First-principles data

Within r2SCAN meta-GGA, AgZn (Cmmm, orthorhombic) is found to have a real permittivity ε′ at 633 nm of -12 and an imaginary part of the dielectric function at 633 nm of 8.7.
Within r2SCAN meta-GGA, Ti$_3$Bi (Cmcm, orthorhombic) is found to have a cell volume per atom of 18.8 Å3/atom.
Within r²SCAN+rVV10, CaCo (R-3m, rhombohedral) is found to have a magnitude of the Co quadrupole coupling constant of 4.40 MHz and a highest-frequency Co NQR line of 0.944 MHz.
Within HSE06 hybrid DFT, CuPdBr$_6$ (C2/m, monoclinic) is found to have a computed bandgap energy of 1.38 eV.
Sc$_6$P$_3$SeS$_2$ (C2/m, monoclinic) was studied in r2SCAN meta-GGA, where its spectral width of the hyperbolic regime equals 0.00 eV and its mean imaginary dielectric constant ε₂ due to interband transitions at wavelengths of 800 to 2500 nm equals 3.7.
Ca3GaN3 (P21/c) was studied in r2SCAN meta-GGA, where its computed bandgap energy equals 2.78 eV.
Cr$_2$CoRh (I4/mmm, tetragonal) was studied in r2SCAN meta-GGA, where its density of states at the Fermi level equals 0.86 per eV per atom.
Nb$_2$W$_3$ (I4/mmm, tetragonal) was studied in r2SCAN meta-GGA, where its n(Nb 4d) per atom summed over filled states equals 4.2, its Nb 4d-band center vs. E$_F$ (occupied states) equals -2.24 eV, its n(W 5d) per atom summed over filled states equals 4.9 and its W 5d-band center vs. E$_F$ (occupied states) equals -2.28 eV.